Simulation summary

Within DFT-PBEsol, tetragonal Ru2Pt2NiAl5(110) [#123] (6.4 Å thick) (remark: doubtful) is found to have a density of states within about 0.2 eV of the Fermi level of 0.495 states/eV per atom. Within DFT-r2SCAN, a (110)-oriented slab of MgSbSe2Br (~11 Å thick, indexed on the ordered crystal's axes, outermost Br replaced by Cl) is found to have an ionization energy of 6.0 eV. Within optPBE-vdW, tetragonal Sr4In2Au6Sn7Ge [#121] is found to have a formation energy of -0.5 eV/atom. orthorhombic ZrTiGe2O8(100) [#35] (9.6 Å thick) was studied in DFT-HSE06, where its computed smallest direct gap equals 2.800 eV. Within PET-OMat-S (machine-learned potential), rhombohedral La5NS4 [#166] is found to have a volume of 24 Å³/atom. Within DFT-PBEsol, cubic Sr3Pt4Zn4 [#217] is found to have a density of states within about 0.4 eV of the Fermi level of 0.368 states/eV per atom, a shear modulus (Hill average) of 22.42 GPa, a Young's modulus (Hill average) of 61.43 GPa, an elastic constant C11 of 123.3 GPa, an elastic constant C12 of 56.59 GPa and an elastic constant C44 of 17.09 GPa. Within DFT-HSE06, Cl substituting for Te (site 2 of 4) in WSTe [Cm] (25% Cl) is found to have a computed gap between filled and empty levels of 0.000 eV. trigonal MgCdZnSe3(11-20) [#156] (6.2 Å thick) was studied in DFT-r2SCAN, where its ionization energy equals 6.0 eV. Within DFT-HSE06, tetragonal Hf4IrAu(110) [#123] (9.1 Å thick) (remark: doubtful: it includes the strain energy of another functional's geometry) is found to have a surface energy of 1.9 J/m2. Within rVV10, a two-dimensional (2D) nanosheet of monoclinic CuSe2Cl [#14] (3-layer) is found to have a hole mass (harmonic mean over directions) of 0.931 m_e. A sheet of W3Mo2S6Se4 [Cm] (2 layers) was studied in HISS, where its electron affinity equals 4.0 eV. Within DFT-r2SCAN, the (11-20) surface of Pt2AgCu4 [R3m] (5.4 Å film) is found to have a mean distance to the nearest neighbour of 2.486 Å, a distance between the film's outermost nuclei of 4.359 Å and a shortest distance between two atoms of 2.386 Å.